DFT results

transition-state theory on ωB97M-V//r2SCAN+rVV10 gives the reaction O-H* + HfCpCl3 → O-Hf(C5H5)Cl2* + HCl (HfCpCl3 = trichloro(cyclopentadienyl)hafnium) at a full inhibitor layer of bis(dimethylamino)dimethylsilane (bound by SiMe2(NMe2)2 + H* → SiC4H12N* + C2H7N; 2.1 per nm²) on a-SiO₂ with a surface OH coverage of 4.1 per nm² (1.45 nm² cell, gas at 10 Pa) (remark: not checked against measurements; one patch of a glass that a learned potential made; the slab has a lower form; with estimated vibrations) an Arrhenius activation energy Ea with the adsorbed state as initial state, T = 250 °C of 0.91 eV, a log10(k/s⁻¹) from the adsorbed state at 250 °C of 2.5, a log10 kr (reverse reaction, kr in s⁻¹) at 250 °C of 10.5 and a log10 of the probability of reaction per gas-surface collision at 250 °C of -8.0. r2SCAN-D4//ωB97X-D3(BJ) gives gaseous SiH2Me (name: dihydrido(methyl)silicon) (remark: not checked against measurements) a vertical IP of 8.36 eV, a first adiabatic ionization energy of 7.51 eV, an electron affinity at the fixed neutral geometry of 0.44 eV and an anion VDE of 1.45 eV. DD-PBE0 on HSE06 geometries predicts that H in an interstitial position adjacent to an Al vacancy (Hᵢ–V_Al) in α-aluminum oxide (charge -1, spin 1/2, about C1 symmetry, nucleus: Al with 6 O at 1.84 to 1.99 Å, 1.87 Å from the atom with the most spin) (remark: the isotropic part lacks core polarization) has an isotropic hyperfine parameter a for ²⁷Al of -20.0 MHz and an axial part b of the aluminum-27 hyperfine interaction (A∥ = A_iso + 2b) of 1.34 MHz. r2SCAN+rVV10 in VASP predicts that tBuNH2 adsorbed on hydroxylated monoclinic ZrO2(-111), with 4.5 bridging OH per nm² (coverage 0.75 per nm², intact) (remark: not checked against measurements) has an adsorption energy, defined as E(adsorbate/surface) − E(surface) − E(free adsorbate) of -1.45 eV. LAK on r2SCAN geometries gives an O atom (bonded to 1 In, 1 Ga and 1 Zn; 3.49 Å from the defect) at an O vacancy holding one H (charge -1; as H on metal; the missing O was bonded to 1 Ga and 2 Zn; nearest metals Ga at 1.8 Å, Zn at 2.0 Å, Zn at 2.7 Å, Ga at 3.0 Å and Ga at 3.3 Å) in a-InGaZnO₄ model prepared by cooling at 3 K/ps (remark: such values missed their lab check; a learned potential made the glass; metals trap two of the electrons, and in HSE06 such forms are almost never as stable as charge +1; includes a lasting rearrangement of the glass) a ¹⁷O C_Q of 3.98 MHz. DFT-PBEsol gives Zr-doped o-HfO₂ (Pca2₁) at 75% of the cation sites, with the dopants layered in successive adjacent cation planes perpendicular to a (stress-free, Zr24Hf8O64 cell) a ⟨ε^S⟩, static relative permittivity of 25.3, a clamped static relative permittivity along a (long axis) of 21.9, a static dielectric tensor component ε22 at constant strain of 27.9 and a polar-axis (c) static dielectric constant, strain-clamped of 26.0. r2SCAN on r2SCAN+rVV10 geometries gives a C atom (bonded to O and 2 C, and to Si of the surface) of intact adsorbed hexafluoroacetylacetone (enol) on bare Si(100) in the p(2×2) buckled-dimer reconstruction (coverage 0.85 per nm²) a Bader atomic charge q(C) in the electronic ground state of 0.02 e, an atoms-in-molecules (AIM) charge on C with the core vacancy present and its charge counted of -0.74 e and a number of electrons gained by the adsorbate on core-hole formation from Bader analysis, which overestimates the charge transfer of 0.30. r2SCAN+rVV10 predicts that cation-codoped polar orthorhombic ZrO₂ containing Sc (3.12% of cation sites) and Ta (3.12% of cation sites) (stress-free, one quasi-random Zr30ScTaO64 cell) has a cell volume normalised by the number of cation sites of 33.76 Å3 and a d_polar, anion average, referenced to fluorite sites of 0.287 Å. DFT-HSE06 gives interstitial C in β-Si3N4 (P63/m) (charge 0, spin 1, about Cs symmetry, nucleus: N with 3 Si at 1.71 to 1.73 Å, 3.92 Å from the atom with the most spin) a smallest-magnitude principal value of the ¹⁴N hyperfine tensor of 2.02 MHz, an intermediate-magnitude principal value of the ¹⁴N hyperfine tensor of 2.05 MHz, a principal ¹⁴N hyperfine coupling constant of largest magnitude of 3.36 MHz and a part of the ¹⁴N hyperfine constant a_iso due to core-electron spin polarization of -0.30 MHz. r2SCAN+rVV10 gives a free-standing HfO₂ slab (parent phase: polar orthorhombic Pca21, orientation: (011), cation layers: 8) (polar axis c, with 4 H2O taken up on each face per 37 Å² cell) (remark: not checked against measurements) a polar displacement in the middle of the film as a fraction of the bulk value, along the bulk displacement direction of 68 %, a magnitude of the in-plane cation off-centering relative to the anions at the slab center of 0.203 Å and a relative cation–anion displacement at the centre of the film (positive for cations shifted towards the positive surface) of 0.073 Å. r2SCAN with half a core hole predicts that an O atom (neighbours Ga at 1.83 Å (which has 4 O), Ga at 2.02 Å (4 O), Zn at 2.12 Å (4 O), In at 2.14 Å (5 O); 1.69 Å from the defect) at an O vacancy (charge +2; the missing O was bonded to 1 In, 1 Ga and 2 Zn; nearest metals Ga at 1.9 Å, In at 2.4 Å, Zn at 2.4 Å, Zn at 2.9 Å and Zn at 3.0 Å) in amorphous In-Ga-Zn oxide (In:Ga:Zn = 3:1:2) (remark: such values missed their lab check; a learned potential made the glass; includes a lasting rearrangement of the glass) has a chemical shift of the O K absorption edge onset vs. the same atom with the defect absent of 0.52 eV and an E_centroid(with defect) − E_centroid(without defect) for the same atom's O K-edge absorption of 0.43 eV. rev-vdW-DF2 predicts that the reaction Mo((CH3)3CN)* → Mo(CH3C(CH2)(CH3)N)* + H* on Mo(111) has a C–H distance in the transition state, breaking bond of 1.63 Å, an absolute value of the transition-state imaginary frequency, frozen slab of 831 cm⁻¹, a net charge on the adsorbate at the saddle point (Bader partitioning) of -1.04 e and a ZPE correction to Ea,fwd of -0.17 eV. r2SCAN+rVV10 on rescaled r2SCAN geometries predicts that migration of the C interstitial in ruthenium metal (P6₃/mmc) (remark: the same calculation in r2SCAN missed its lab check on diffusivities) has an activation barrier for 3D migration neglecting zero-point vibrational energy of 1.59 eV and a 3D diffusion barrier with r2SCAN zero-point correction of 1.58 eV. scalar-relativistic r2SCAN gives a pair of neutral C and Y atoms in vacuum (lowest electronic state found, spin-unrestricted) a S² expectation value at an internuclear distance of 0.125 Å of 3.75, a S² expectation value at an internuclear distance of 0.15 Å of 3.75, a S² expectation value at an internuclear distance of 0.2 Å of 3.75, a S² expectation value at an internuclear distance of 0.25 Å of 3.75, a S² expectation value at an internuclear distance of 0.3 Å of 3.75 and a S² expectation value at an internuclear distance of 0.35 Å of 3.75. DFT-PBEsol predicts that a single Mo adatom on Cr-substituted Ta(110) (Cr in 1/4 of the top layer) (remark: not checked against measurements; the added element's arrangement is assumed) has an Ea for hopping along the fast-diffusion direction of 1.704 eV and a barrier for replacement of a surface-layer atom by the adatom (exchange process) of 0.644 eV. DFT-HSE06 gives interstitial H in 2H-WSe2 (P63/mmc) (2H polytype, at the measured lattice, charge +1, D3h symmetry) a mean H–W distance (defect H to 3 W neighbours) of 1.913 Å. LAK on r2SCAN geometries gives a Ga atom (bonded to 4 O; 3.64 Å from the defect) at an O vacancy holding one H (charge +1; as H on metal; the missing O was bonded to 4 Ga; nearest metals Ga at 1.8 Å, Ga at 2.1 Å, Ga at 2.2 Å, Ga at 2.3 Å and Ga at 3.4 Å) in amorphous-phase Ga₂O₃ (remark: such values missed their lab check; a learned potential made the glass) a nuclear quadrupole coupling constant C_Q of ⁷¹Ga of -17.4 MHz. r2SCAN+rVV10 predicts that aluminum–cerium co-doped tetragonal HfO₂ (P42/nmc), on 6.25% and 3.12% of cation sites respectively, with 1.56% of O sites vacant as compensation (stress-free, one quasi-random Hf29Al2CeO63 cell) (remark: not checked against measurements; the tetragonal cell is distorted, and is tetragonal only on average) has a pseudocubic lattice parameter, shortest axis of 5.052 Å, a middle pseudocubic lattice parameter of 5.073 Å and a longest edge of the pseudocubic cell of 5.186 Å. LC-ωPBE-D3(BJ)/SMD//B3LYP-D4 gives tin–oxygen bond rupture by H₂O₂ in water, with the oxygen–oxygen bond preserved, for the Sn(OH)₃–OSi(OH)₃ cluster representing tin silicate (3 further explicit waters, etchant at 1 mol/L, a path on which the metal first binds the new group) (remark: this method missed its lab check; includes the metal's uptake of water; the metal may hold too few waters; forms with a further bridge, which can be much lower, were left out) a G_rel of the product complex (25 °C, reference: infinitely separated reactants) of -0.9 kJ mol⁻¹. PBEsol + Boltzmann transport with a constant mean free path gives V5SiB2 (I4/mcm) (r2SCAN structure) (remark: the same calculation in r2SCAN missed its lab check) an apparent carrier density 1/(e·abs(⟨RH⟩)) at 295 K of 1.54 ×10²² cm⁻³ and a μH/λ at 295 K (mean free path λ in nm) of 2.40 cm² V⁻¹ s⁻¹. r2SCAN + dilute-defect thermodynamics with r2SCAN vibrations gives Ni vacancy in Ni2Si (Pnma) (site of multiplicity 4 and symmetry .m., lowest such form found) (remark: this method missed its lab check on diffusion in compounds) a log10 of the equilibrium defect concentration per lattice site at 400 °C in the stoichiometric crystal of -6.8, a log10 of the equilibrium defect concentration per lattice site at 400 °C with 0.2 at.% excess Ni of -8.3 and a log10 of the equilibrium defect concentration per lattice site at 400 °C with 0.2 at.% excess Si of -2.5. r2SCAN+rVV10 predicts that fluorinated wurtzite ZnO(0001), with 5.6 bridging F per nm², after replacing 3.7 O per nm² by 2 F each (1.08 nm² cell) (remark: the polar slab has an unscreened field) has a HOMO level of the slab's upper half relative to vacuum of -7.44 eV and a conduction band minimum of the slab's upper half relative to vacuum of -5.75 eV. B2GP-PLYP-D3(BJ)//ωB97X-D3(BJ) predicts that the gas-phase electron-impact dissociative ionization IrHCl₂ + e⁻ → Cl⁺ + IrHCl + 2e⁻ (remark: not checked against measurements) has a thermochemical onset at 0 K of 16.65 eV. CCSD(T)//PBE0-D3(BJ) predicts that the gas-phase reaction Al(CH2CHCH2)(CH3)2 → Al(CH3) + CH3CH2CHCH2 (remark: not checked against measurements) has a ΔH_rxn at 298 K of 152.3 kJ mol⁻¹.